Calculated properties

## Sr2UZnO6 (Fm-3m)
DFT-PBEsol results
modulus of rigidity (Hill average): 47.42 GPa
VRH Young's modulus: 126.7 GPa
elastic constant C11: 198.7 GPa
elastic constant C12: 93.33 GPa
elastic constant C44: 44.20 GPa

## Lu6CN2 (C2/m)
MACE-MPA-0 (machine-learned potential) results
modulus of rigidity (Hill average): 34.86 GPa
VRH Young's modulus: 92.35 GPa
Poisson's ratio (Voigt–Reuss–Hill average): 0.325
speed of sound (longitudinal, polycrystalline): 3.599 km s⁻¹
polycrystalline transverse sound velocity: 1.835 km s⁻¹
θD from the mean sound velocity: 227.7 K

## PtTi (P213), fixed PtAl cell
DFT (r2SCAN) results
modulus of rigidity (Hill average): 8.10 GPa
VRH Young's modulus: 24.07 GPa
elastic constant C11: 299.6 GPa
elastic constant C12: 288.8 GPa
elastic constant C44: 10.65 GPa
Poisson's ratio (Voigt–Reuss–Hill average): 0.486

## RuCu3Al4 (Cmmm)
MACE-MPA-0 (machine-learned potential) results
modulus of rigidity (Hill average): 61.57 GPa
VRH Young's modulus: 162.4 GPa
Poisson's ratio (Voigt–Reuss–Hill average): 0.319
speed of sound (longitudinal, polycrystalline): 6.066 km s⁻¹
polycrystalline transverse sound velocity: 3.130 km s⁻¹
θD from the mean sound velocity: 441.5 K

## ZrNbIr10 (C2/m)
PET-MAD-S 1.6 (machine-learned potential) results
modulus of rigidity (Hill average): 177.9 GPa
VRH Young's modulus: 433.8 GPa
Poisson's ratio (Voigt–Reuss–Hill average): 0.219
speed of sound (longitudinal, polycrystalline): 5.026 km s⁻¹
polycrystalline transverse sound velocity: 3.014 km s⁻¹
θD from the mean sound velocity: 403.6 K

## MgY2Te4 (R-3m), on the lattice of MgBi2Te4
PET-MAD-S 1.6+D3(BJ) (machine-learned potential) results
modulus of rigidity (Hill average): 17.02 GPa
VRH Young's modulus: 42.47 GPa
elastic constant C11: 68.64 GPa
elastic constant C12: 16.58 GPa
elastic constant C13: 13.03 GPa
elastic constant C33: 39.74 GPa

## InGa3N4 (R3m)
PET-OMAD-S (machine-learned potential) results
modulus of rigidity (Hill average): 81.11 GPa
VRH Young's modulus: 208.6 GPa
elastic constant C11: 286.6 GPa
elastic constant C12: 103.3 GPa
elastic constant C13: 85.51 GPa
elastic constant C33: 340.9 GPa

## Nb4W3Mo2 (P-3m1)
MACE-MPA-0 (machine-learned potential) results
modulus of rigidity (Hill average): 91.03 GPa
VRH Young's modulus: 246.1 GPa
elastic constant C11: 396.1 GPa
elastic constant C12: 205.9 GPa
elastic constant C13: 232.6 GPa
elastic constant C33: 352.3 GPa

## W2Rh2CoAl5 (P-1), P-1 configuration
PET-OMat-S (machine-learned potential) results
modulus of rigidity (Hill average): 72.87 GPa
VRH Young's modulus: 191.2 GPa
highest Γ-point phonon frequency of the simulation cell: 380.4 cm⁻¹
ΔE relative to the C2/m configuration: 2.521 meV per atom
Poisson's ratio (Voigt–Reuss–Hill average): 0.312
speed of sound (longitudinal, polycrystalline): 5.438 km s⁻¹

## SrBiPO6 (P312)
DFT-PBEsol results
modulus of rigidity (Hill average): 47.94 GPa
VRH Young's modulus: 124.8 GPa
elastic constant C11: 232.9 GPa
elastic constant C12: 120.3 GPa
elastic constant C13: 52.04 GPa

## Ca8Ir (Fm-3m)
DFT-PBEsol results
modulus of rigidity (Hill average): 9.27 GPa
VRH Young's modulus: 24.02 GPa
elastic constant C11: 27.15 GPa
elastic constant C12: 15.80 GPa
elastic constant C44: 12.88 GPa
Poisson's ratio (Voigt–Reuss–Hill average): 0.296

## Co3BSn (Pm-3m)
MACE-MPA-0 (machine-learned potential) results
modulus of rigidity (Hill average): 81.33 GPa
VRH Young's modulus: 212.4 GPa
elastic constant C11: 350.4 GPa
elastic constant C12: 98.34 GPa
elastic constant C44: 60.21 GPa
Poisson's ratio (Voigt–Reuss–Hill average): 0.306